DFT results

Formula, Space group, Case, Functional, "Bond distance r_Cr–Si (bond with the largest elongation, shear strain 0%) [angstrom]", "Bond distance r_Cr–Si (bond with the largest elongation, shear strain 1.4%) [angstrom]", "Bond distance r_Cr–Si (bond with the largest elongation, shear strain 3.5%) [angstrom]", "Bond distance r_Cr–Si (bond with the largest elongation, shear strain 7%) [angstrom]", "Bond distance r_Cr–Si (bond with the largest elongation, shear strain 10.5%) [angstrom]", "Bond distance r_Cr–Si (bond with the largest elongation, shear strain 14%) [angstrom]"
chromium disilicide (CrSi2), P6222, "C40 structure, in shear on (11-21) along [1-100], other stresses relaxed", r2SCAN, 2.518, 2.538, 2.569, 2.631, 2.702, 2.786